At the DFT (PBEsol) level, Ta substituting for Pu in PuNiGa (P31m) (1 in 9) (remark: not the ground state) shows a density of states within about 0.4 eV of the Fermi energy of 1.988 states/eV per atom, a spin polarization near the Fermi level of 71.19 %, a net μ_spin per cell of 39.39 μB and a maximum spin magnetic moment on a single atom of 4.588 μB.
According to DFT (r2SCAN), a neutral Fe vacancy in RbFe2Te3 (Cmcm) (24-atom cell) has a density of states within about 0.4 eV of the Fermi energy of 0.318 states/eV per atom, a spin polarization near the Fermi level of 13.00 %, a net μ_spin per cell of 4.007 μB and a maximum spin magnetic moment on a single atom of 3.067 μB.